First-principles data

[HSE06] Zr3Mn2S8 in C2/m, No. 12: calculated band gap = 1.25 eV
[GGA-PBEsol] RhIn2S4 in Imma: density of states within about 0.4 eV of the Fermi level = 0.247 states/eV per atom
[rVV10] LaTlI in P-3m1, sheet, 1 layer: electron affinity = 3.68 eV
[HSE06] Bi2Rh3S2 in I213, No. 199, neutral S-on-Rh antisite (S_Rh), simulation box of 28 atoms: density of states within about 0.4 eV of the Fermi level = 0.321 states/eV per atom
[DD-PBE0] GaInSSe in C2/m, No. 12, neutral Ga-site vacancy (V_Ga), simulation box of 24 atoms: calculated widest gap near the Fermi level = 1.083 eV, net spin moment of the cell = 1 μB, largest spin moment on one atom = 0.333 μB
[DD-RSH-CAM] alpha-Gd2NCl3: calculated widest gap near the Fermi level = 5.168 eV, calculated gap between filled and empty levels = 5.168 eV, largest spin moment on one atom = 6.996 μB
[r2SCAN+SOC] PtAgCu2 in I4/mmm, (100) surface, 8.0 Å film (remark: doubtful): density of states within about 0.2 eV of the Fermi level = 0.374 states/eV per atom
[HSE12] tetragonal YNbO4 in I41/a, (001) surface, 10.9 Å film (remark: doubtful: it includes the strain energy of another functional's geometry): surface energy = 0.88 J/m²
[r2SCAN+rVV10] PtHfTe4 in P-3m1, No. 164, neutral Pt-site vacancy (V_Pt), simulation box of 24 atoms: density of states within about 0.4 eV of the Fermi level = 0.319 states/eV per atom
[HSE12s] Mg2SeI2, neutral Se-site vacancy (V_Se) in a sheet, simulation box of 35 atoms: ionization potential = 4.97 eV
[LDA] U2Pt2In in P4/mbm (remark: not the ground state): density of states within about 0.4 eV of the Fermi level = 2.559 states/eV per atom, spin polarisation near the Fermi level = 61.76 %, largest spin moment on one atom = 1.435 μB
[GGA-PBEsol] CaVO2 in C2/m, Nb substituting for V, 1 in 8 (remark: doubtful: the moment doesn't fit the electron count, so bands are partly filled on this k-mesh): net spin moment of the cell = 1.458 μB, largest spin moment on one atom = 2.044 μB
[TASK] Al5GaS6 in Cm: hole mass (harmonic mean over directions) = 1.325 m_e
[r2SCAN+D3(BJ)] CsTeSe3 in P21/c, No. 14, (0 0 1)-oriented surface, thickness t = 13.1 Å: ionization potential = 3.88 eV
[GGA-PBEsol] Pd5Sn in Cmmm: elastic Debye temperature = 287.2 K
[r²SCAN] Al3PdCo2Zr3 in P-62m, No. 189, (10-10)-oriented surface, thickness t = 18.0 Å: mean distance to the nearest neighbour = 2.568 Å, distance between the film's outermost nuclei = 16.73 Å, shortest distance between two atoms = 2.488 Å
[rVV10] Mo3TaSe8 in Pm, No. 6: energy of formation = -0.63 eV per atom
[vdW-DF-cx] TiS2I2 in #12, neutral Ti-on-I antisite defect, 30-atom simulation cell, with respect to the elemental phases (remark: doubtful: it includes the strain energy of another functional's geometry): defect formation energy = 2.51 eV
[GGA-PBEsol] Zn3MgSeTe3 in Cm, No. 8: mean electron mass = 0.12 electron masses
[r2SCAN+D3(BJ)] ScSbS3 in P21/m, No. 11, two-dimensional (2D) nanosheet, 1L: electron affinity = 4.74 eV
[SG4] RhLaPF in P4/nmm, No. 129 (remark: doubtful: it includes the strain energy of another functional's geometry): energy of formation = -2.18 eV per atom
[LDA] Cs2CdSbH in P21/m: energy of formation = -0.38 eV per atom
[r2SCAN+SOC] Hf2ZrNbS8 in P-3m1, P substituting for S (site 1 of 4), 1 in 24 (remark: doubtful: it includes the strain energy of another functional's geometry): substitution energy = 2.86 eV
[r²SCAN] Al2Ga3InN6 in C222, No. 21, neutral In-on-Ga antisite (In_Ga) (site 2 of 2), simulation box of 24 atoms: calculated widest gap near the Fermi level = 2.062 eV, calculated gap between filled and empty levels = 2.062 eV
[GGA-PBEsol] Sn4Co in I41/acd, No. 142, (0 0 1)-oriented surface, thickness t = 11.5 Å (remark: doubtful): density of states within about 0.2 eV of the Fermi level = 0.580 states/eV per atom
[GGA-PBEsol] CuMgCa in P21/c, No. 14, (1 1 0)-oriented surface, thickness t = 8.3 Å: density of states within about 0.2 eV of the Fermi level = 0.599 states/eV per atom
[N12] Rb3NaRu2O8 in P-3m1, neutral Rb vacancy (6-fold site), 42-atom cell: net spin moment of the cell = 11 μB, largest spin moment on one atom = 0.913 μB
[v2-sregTM] WMoC in P-3m1, (10-10) surface, 5.3 Å film: density of states within about 0.2 eV of the Fermi level = 0.860 states/eV per atom
[HSE06] Pd3Te2 in Cmcm, No. 63, (1 0 0)-oriented surface, thickness t = 7.8 Å (remark: doubtful: it includes the strain energy of another functional's geometry): surface energy = 0.54 J/m²
[LAK] AgNiSO4F in P-1, neutral Ni vacancy (site 1 of 2), 32-atom cell, from the pure elements (remark: doubtful: it includes the strain energy of another functional's geometry): defect formation energy = 5.02 eV
[GGA-PBEsol] NiAl2O4 in I41/amd, Pd substituting for Al, 1 in 8: lattice constant a = 5.748 Å, lattice constant c = 8.107 Å, mean distance from the doped site to its 6 nearest neighbours = 2.059 Å, change in volume per atom = 1.915 %
[GGA-PBEsol] CoAuK2O4 in Amm2, No. 38, (0 1 0)-oriented surface, thickness t = 8.8 Å: work function = 3.04 eV